crystal	system	functional	remark	result
pristine TiN(100)	reaction [C4H12NSi]* + Mo(NtBu)2(NMe2)2 → NMe2* + [C4H12NSi]Mo(NtBu)2(NMe2)* (Mo(NtBu)2(NMe2)2 = bis(tert-butylimido)bis(dimethylamido)molybdenum) at a full inhibitor layer of bis(dimethylamino)dimethylsilane (bound by SiMe2(NMe2)2 → SiC4H12N* + C2H6N*; 1.1 per nm²), 1.78 nm² cell	r2SCAN+rVV10	its electronic state is in doubt	Bader net atomic charge of the reacting Ti at the saddle point 1.91 e; Bader net atomic charge of the reacting Mo at the saddle point 2.01 e
the asymmetric 43.1° grain boundary (3 -15 5)/(13 -9 3) (Σ37) in fluorite CoSi2	-	DFT-PBEsol	not checked against measurements	GBE 1.1 J m⁻²